DFT results

LDA gives Ta2N in P-31m (-0.75% biaxial strain in the (0001) plane) a computed energy gap of 0.00 eV. In the lab, unstrained Ta2N (hexagonal, P63/mmc) shows a band gap of 0 eV (metallic, no gap).
PBEsol+DMFT predicts that Co5NiSn6 in Cmmm (on the lattice of Co5NiAl6) has a computed energy gap of 0.00 eV.
GW (G0W0@r2SCAN) gives trigonal CsK2Cl3 in P-3m1, trigonal a computed energy gap of 8.04 eV.
evGW0@r2SCAN predicts that trigonal Be4Zn2Se5Te in P3m1, trigonal has a computed energy gap of 3.45 eV.
HSE06 gives C4H7BrINTe2 in Cc (at 9 GPa) a computed energy gap of 1.91 eV.
HSE06 gives tetragonal Ta2CoIrSi2 in P-4m2, tetragonal a computed energy gap of 1.67 eV.
HISS predicts that beta-Mg2V2O7 has a computed energy gap of 5.39 eV.
r²SCAN predicts that orthorhombic GeBi2S2Te2 in Imm2, orthorhombic (P = 6 GPa) has a computed energy gap of 0.00 eV.
HSE06 predicts that hexagonal Zr6SiAs2 in P-62m, hexagonal has a computed energy gap of 0.00 eV.
HSE06 gives tetragonal FePt4Zn in P4/mmm, tetragonal ((001) plane strained biaxially by -1.5%) a computed energy gap of 0.00 eV.
PBEsol predicts that orthorhombic BiSbO4 in Cmc21, orthorhombic has a computed energy gap of 2.17 eV.
r²SCAN predicts that tetragonal HfO2 in P42/nmc, tetragonal (-0.8% [110] uniaxial strain) has a computed energy gap of 5.29 eV. In the lab, unstrained HfO2 (amorphous) shows a band gap of 5.7 eV (electron energy loss spectroscopy).